Computed values

Compound	Space group	Functional	Result
V2MgAg2BaO8	P-3	r²SCAN	splitting between the top two valence bands at the VBM 0.05 eV; closest approach in energy of the next band to the lowest conduction band in the vicinity of the CBM 0.00 eV; smallest separation ΔE_min to the next band for near-edge hole states 0.00 eV
Zn3SeS2	Pmn21	r²SCAN	conduction-band density of states effective mass 0.171 m_0; smallest principal value of the conduction-band effective mass tensor 0.175 m_0; m*e along the heaviest axis 0.177 m_0; CB to CB+1 separation ΔE at the CBM k-point 1.24 eV; DOS effective mass md* for holes 1.341 m_0; smallest principal effective mass of holes 0.218 m_0
PtNdAsO	P4/nmm	r²SCAN+rVV10	largest plasma energy ħω_p along any direction 5.26 eV; largest minus smallest principal plasma frequency 4.55 eV
LiRu2Si2	I4/mmm	r²SCAN	density 5.62 g/cm^3; ΔE vs. competing phases 171 meV per atom; atomization energy per atom 5.12 eV per atom; D(EF) 0.59 per eV per atom
MoCs2Br6	I4/mmm	r²SCAN+rVV10	largest local moment 1.47 μ_B; net magnetization 0.00 T; energy advantage of parallel spin alignment over the best alternative arrangement -7 meV per magnetic atom
TiZr2GeO8	Cmmm	r²SCAN, of the electrons alone, at long wavelengths	refraction index 2.275; birefringence 0.159
In2Pd3S2	R-3m	r²SCAN	density 7.67 g/cm^3; ΔE vs. competing phases 66 meV per atom; atomization energy per atom 3.83 eV per atom; D(EF) 0.37 per eV per atom
Pb3I2Cl4	R-3m	r²SCAN+rVV10	formation energy from the elements -1.18 eV per atom
AuSeBr	P21/c	HSE	calculated minimum direct band gap 1.58 eV
InAlS3	R3m	r²SCAN+rVV10	density 3.68 g/cm^3; atomization energy per atom 4.05 eV per atom
HfPtPdS6	P3m1	optB86b-vdW	atomic volume 19.6 Å³ per atom
Bi3AgO4Cl2	Amm2	r²SCAN, static, by perturbation theory	zero-frequency NLO coefficient d for co-polarized fields, maximized over direction 4.53 pm/V; static Kurtz–Perry coefficient dKP 3.04 pm/V